First-principles data

With r2SCAN, we obtain for an O atom (bonded to 2 In and 1 Ga; 2.60 Å from the defect) at an O vacancy (charge 0; the missing O was bonded to 1 In, 1 Ga and 1 Zn; nearest metals Ga at 1.5 Å, Zn at 1.7 Å, In at 2.1 Å, Ga at 2.8 Å and Ga at 3.3 Å) in low-density amorphous structure of InGaZnO4 at 5.53 grams per cubic centimetre (remark: not checked against measurements; a learned potential made the glass; with the core hole its sign may differ) an initial-state O 1s core-level shift (CLS) from the mean O binding energy in the defect-free film of 0.70 eV and an initial-state O 1s core-level shift (CLS) from the same atom's binding energy in the pristine structure of 0.20 eV.